First-principles data

interstitial O near the interface of Al2O3 on cation-terminated In0.5Ga0.5As(001), 0.7 Å into the In0.5Ga0.5As from interface 2, the lower cation-terminated (001) face of In0.5Ga0.5As against Al2O3, bonded to 1 As + 1 In at charge +2, bonded to 1 Al + 1 Ga + 1 In at charge -2
functional: TASK
remark: one site in one model; includes a wider rearrangement of the stack; the defect moves or rebonds away from this site; not converged with the cell's size; a charge may be bound only by the small cell; its depth differs with its charge; the same calculation in HSE06 missed its lab check
effective correlation energy U_eff at charge state -1: -0.79 eV

clean β-Ga₂O₃(010) surface, surface O atom (bonded to N of the adsorbate; 2.0 Å above the adsorbate-free surface's top heavy atom) beside reacted NF3 (split into NO (with O from the slab, with no bond to the surface) and 3 × F (on Ga)), surface concentration Γ = 0.73 nm⁻²
functional: r2SCAN+rVV10
remark: the surface is metastable, as it has a lower form; other products may be lower
O(surface)-N(adsorbate) bond distance: 1.12 Å

Ta in place of Hf paired with N in place of O at the 180° domain wall on (100) in polar orthorhombic (Pca21) HfO2, with the tetragonal pattern reversed and the polar layers in register, charge 0, defect at (0, 0, 0) and (0.25, -0.25, 0.25) of the non-polar parent's cell, 3-fold O site, one defect per 51 Å² of wall, wall moving with oxygen crossing the cation plane
functional: r2SCAN on r2SCAN+rVV10 geometries
remark: not checked against measurements
intrinsic domain-wall motion barrier (no defect) for the same wall area: 0.090 eV

Ru₂Al₃ (I4/mmm, no. 139), Sn diffusion via vacancies, substituting for Al, as a complex with a vacant Al site
functional: r2SCAN
net atomic charge of Sn from Bader analysis, lowest-energy state: 0.49 e
magnetic moment of Sn in the lowest-energy state: 0 Bohr magnetons
ground-state relaxation volume: 0.4 Å3
d_min(Sn-Ru) in the lowest-energy configuration: 2.63 Å
d_min(Sn-Al) in the lowest-energy configuration: 2.92 Å